Computed values

compound & symmetry & case & method & lowest optical phonon at the zone centre (negative if imaginary) [cm⁻¹] \\
\hline
ScTaO4 & I-4m2 & - & PBE & 102.8 \\
Ta₂CaSrO₆ & P4/mmm & - & SevenNet-0 (machine-learned potential) & -81.80 \\
GaMnY & P4/nmm & - & PET-OMat-S (machine-learned potential) & 100.8 \\
HAsS3 & R-3 & - & PBE+D3 & -1121 \\
PbZnCl₆ & - & two-dimensional structure & PBEsol & 53.78 \\
Co₂Fe₃Pt₃ & P4̄m2 & - & PET-OMat-S (machine-learned potential) & 80.19 \\
Al₄AsSb₃ & Amm2 & - & PBEsol & 47.44 \\
Cd₄SSeTe₂ & Pmm2 & - & rVV10 & 29.67 \\
Nb₂TaCN₂ & C2 & - & PET-OMat-S (machine-learned potential) & 219.3 \\
rutile germanium(IV) oxide & P4₂/mnm & +4.5% shear strain between [100] and [001] & rigid-ion Morse (force field) & 207.2 \\
TaNbN2 & P-6m2 & - & PET-OMat-S (machine-learned potential) & 159.1 \\
W2S3Te & Imm2 & - & PET-OMat-S+D3(BJ) (machine-learned potential) & 20.62 \\